Computed values

MoIr in P-3m1 by WC → density of states within about 0.2 eV of the Fermi level 0.955 states/eV per atom
Sc2InAlO6 in R3, -2% biaxial strain in the (0001) plane by PBE → lattice constant a 5.162 Å, lattice constant c 14.41 Å, density 4.909 g/cm³, mean distance to the nearest neighbour 1.976 Å, shortest distance from Al to its first shell of neighbours 1.896 Å, longest distance from Al to its first shell of neighbours 1.991 Å